First-principles data

According to r2SCAN, the (001) monoclinic Co4 Ga3 Hf2 surface (space group C2/m) (film 7.8 angstroms in thickness) (remark: doubtful: the cells may be in different spin or electronic states, so their differences needn't come from the stated change) has an electronic density of states near the Fermi level (within about 0.2 eV) of 0.473 states/eV per atom and a degree of spin polarisation around E<sub>F</sub> of -70.29 %.
At the r2SCAN level, a (111) film of Cs2MnBr6 (about 12 Å thick (on the ordered crystal's own axes), with Tl for the outermost Cs) shows an IP of 6.86 eV.
At the PBEsol level, Pd at the Nb position (PdNb) in L12 NbRh<sub>3</sub> (25% Pd substitution) shows an electronic density of states near the Fermi level (within about 0.4 eV) of 0.972 states/eV per atom.
At the PET-OMAD-S (machine-learned potential) level, a neutral missing Ge atom (Va<sub>Ge</sub>) in tetragonal Ge1 V7 (space group I4/mmm) (32-atom cell, Ge-rich growth conditions) shows a formation energy of 3.72 eV.
According to HSE06, rhombohedral Ba3 La2 O9 Y2 (space group R3) has a volume of 18.3 Å³/atom.
At the HSE06 level, the (11-20) surface of Cd2HgSSe2 (space group P3m1) (8.5 Å film) shows a CBM depth below vacuum of 4.24 eV.
At the PBEsol level, As at the Fe position (AsFe) in full-Heusler FeCo<sub>2</sub>Ge (1/8 substitution) shows an energy of substitution of 1.06 eV.
At the LDA level, Mn at the Nb position (MnNb) in trigonal C1 Nb2 (space group P-3m1) (1/18 substitution) shows an electronic density of states near the Fermi level (within about 0.4 eV) of 0.535 states/eV per atom, a degree of spin polarisation around E<sub>F</sub> of -0.98 % and a max. atomic spin moment m<sub>s</sub> of 1.852 μB.
According to HSE06, BaVO3Cl (space group Pnma) has a computed widest band gap in the vicinity of the Fermi level of 3.838 eV and a computed ε(lowest unoccupied) − ε(highest occupied) of 3.838 eV.
At the MS0 level, cubic Br6 K2 S1 (space group Fm-3m) shows a formation enthalpy of -0.88 eV/atom.
According to B1WC, monoclinic Be1 Hg2 Se1 Te3 Zn1 (space group Pm) (remark: doubtful: it includes the strain energy of another functional's geometry) has an excess enthalpy over a mechanical mixture of Pmm2 Hg<sub>3</sub>ZnSeTe<sub>3</sub> and Pmm2 Be<sub>3</sub>ZnSeTe<sub>3</sub> of 9.703 meV/atom.
According to PBEsol, a neutral missing Mn atom (VMn) in monoclinic As1 H2 Mn1 O5 (space group C2/c) (36-atom supercell) (remark: not the ground state) has a computed widest band gap in the vicinity of the Fermi level of 0.534 eV and a computed ε(lowest unoccupied) − ε(highest occupied) of 0.534 eV.
According to LDA, F substituting for O (site 1 of 7) in Al2Ti2GeO9 (space group C2/m) (1 in 18) (remark: doubtful: it includes the strain energy of another functional's geometry) has an energy of substitution of 0.77 eV.
According to vdW-DF3-opt1, Ge substituting for Al in Zr6InAl (space group Pm-3) (1 in 4) has an energy of substitution of -0.46 eV.
According to N12, tetragonal Se2 Te1 Zn3 (space group I-4m2) has a computed energy gap of 1.02 eV.
At the r2SCAN+D3(BJ)-ATM level, Cd at the Ga position (CdGa) (4-fold site) in rhombohedral Ga4 Mg1 O8 Zn1 (space group R3m) (1/16 substitution) shows a total spin magnetic moment of the cell of 1 μB and a max. atomic spin moment m<sub>s</sub> of 0.060 μB.
At the r2SCAN level, the (101) tetragonal La1 O4 Ta1 surface (space group I4<sub>1</sub>/a) (film 14.6 angstroms in thickness) shows a mean distance to the closest neighbouring atom of 1.964 Å, a z<sub>max</sub> − z<sub>min</sub> of the slab's atomic positions of 13.69 Å and a minimum interatomic distance of 1.842 Å.
At the PBEsol level, a neutral Zn-on-Tl antisite defect (ZnTl) in monoclinic Cl3 Tl1 Zn1 (space group Cc) (30-atom host supercell, chemical potentials taken from the elemental phases) shows a formation energy of 1.98 eV.
According to r2SCAN, the (10-10) surface of Sc3Rh2PdGa3 (space group P-62m) (18.6 Å film) (remark: doubtful) has an electronic density of states near the Fermi level (within about 0.2 eV) of 0.656 states/eV per atom.
According to r2SCAN, a neutral missing Zr atom (VZr) in orthorhombic Cu6 Hf1 Zr1 (space group Pmm2) (32-atom host supercell, chemical potentials taken from the elemental phases) has a formation energy of 2.64 eV.
According to DD-r2SCANH, Hf at the Ti position (HfTi) in trigonal O9 Sn1 Sr3 Ti2 (space group P-3m1) (1/4 substitution) has a computed widest band gap in the vicinity of the Fermi level of 4.825 eV and a computed ε(lowest unoccupied) − ε(highest occupied) of 4.825 eV.
According to r2SCAN, Na at the Rb position (NaRb) in hexagonal C1 Cd1 F1 O3 Rb1 (space group P-6c2) (1/6 substitution) has an energy of substitution of 0.63 eV.
At the HSE06 level, monoclinic Ag1 F5 K1 (space group C2/m) shows a computed energy gap of 0.00 eV.
According to r2SCAN, orthorhombic Ni1 Si3 Sr2 (space group Pmm2) has an electronic density of states near the Fermi level (within about 0.4 eV) of 0.384 states/eV per atom.
According to r2SCAN, a (110) film of Ta3In (about 7 Å thick, with Pb for the outermost In) has a work function of 4.52 eV.
According to PET-OMAD-S (machine-learned potential), eta-Ta<sub>2</sub>N<sub>3</sub> (space group Pnma) has a volume of 9.8 Å³/atom.
According to HSE12s, monoclinic Au1 Pd5 (space group C2/m) has a computed energy gap of 0.00 eV.
According to HISS, the (100) surface of ScPd6Ga2 (space group C2/m) (7.6 Å film) has a computed energy gap of 0.00 eV.
According to PET-OMAD-S (machine-learned potential), monoclinic Cd2 S1 Se4 Zn3 (space group C2) has a formation enthalpy of -0.65 eV/atom.
According to PET-OMat-S (machine-learned potential), Pd at the Co position (PdCo) in tetragonal Co1 Sn2 (space group I4/mcm) (1/8 substitution) has an energy of substitution of -0.82 eV.
At the r2SCAN level, the (100) surface of GdVO4 (space group I41/amd) (3.6 Å film) shows a max. atomic spin moment m<sub>s</sub> of 6.919 μB.
According to PBEsol+DMFT, Na2InRhSe4 (space group P2/m) has a largest screened d-shell local moment in the paramagnetic phase of 0.000 μB and an instantaneous d-shell moment (maximum over sites) of 1.155 μB.